Simulation summary

With r2SCAN, we obtain for rhombohedral Ca₄SiGe (space group R-3m, rhombohedral) a formation energy per atom of -0.63 eV atom⁻¹.
With M05, we obtain for Mg3Cd2Se5 (space group I-4m2) (on the lattice of Mg3Hg2Se5) a calculated VBM–CBM gap of 3.68 eV.